Calculations on an O atom (bonded to 3 Ga and 1 Zn; 2.91 Å from the defect) at an O vacancy (charge 0; the missing O was bonded to 1 Ga and 3 Zn; nearest metals Zn at 1.6 Å, Zn at 1.6 Å, Zn at 1.9 Å, Ga at 2.2 Å and Ga at 3.2 Å) in amorphous Ga-Zn-O with Ga:Zn = 1:1 with r2SCAN meta-GGA (remark: such values missed their lab check; a learned potential made the glass) yield a C_Q(¹⁷O) of 2.96 MHz and an electric-field-gradient (EFG) asymmetry η of 0.88.
Calculations on a Fe_{Si} center in sinoite (Si2N2O) (μ_tot(q = 0) = 4 μB, μ_tot(q = -1) = 5 μB) with HISS (remark: such barriers missed their lab check, and real ones can be far lower) yield a Marcus barrier for valence-band hole capture by the -1 charge state of 0.05 eV.